DFT results

| Formula | Symmetry | Theory | Result |
|---|---|---|---|
| Al4 O12 Sc3 Y1 | Pm | HSE06 | Hill-averaged shear modulus GH 127.6 GPa; modulus of elasticity (Hill average) 321.7 GPa; formation energy referenced to the Pnma phases of ScAlO3 and YAlO3 12.57 meV per atom; νH 0.261; longitudinal acoustic velocity (polycrystalline average) 9.275 km/s; S-wave velocity of the polycrystalline material 5.277 km/s |
| MgZn3O4 | Pmmm | SevenNet-0 (machine-learned potential) | Hill-averaged shear modulus GH 55.90 GPa; modulus of elasticity (Hill average) 151.2 GPa; νH 0.352; longitudinal acoustic velocity (polycrystalline average) 6.463 km/s; S-wave velocity of the polycrystalline material 3.086 km/s; Debye temperature ΘD from the average sound velocity 478.7 K |
| Ir5 Nb1 | P2/m | MACE-MPA-0 (machine-learned potential) | Hill-averaged shear modulus GH 189.3 GPa; modulus of elasticity (Hill average) 483.3 GPa; νH 0.276; longitudinal acoustic velocity (polycrystalline average) 5.613 km/s; S-wave velocity of the polycrystalline material 3.120 km/s; Debye temperature ΘD from the average sound velocity 419.5 K |
| Br1 Cl3 Fr3 K1 | Amm2 | PET-MAD-S 1.6+D3(BJ) (machine-learned potential) | Hill-averaged shear modulus GH 3.84 GPa; modulus of elasticity (Hill average) 10.51 GPa; highest zone-center phonon frequency of the computed cell 118.7 1/cm; formation energy referenced to the Cmmm phases of Fr3KBr4 and Fr3KCl4 -3.060 meV per atom; νH 0.369; longitudinal acoustic velocity (polycrystalline average) 2.046 km/s |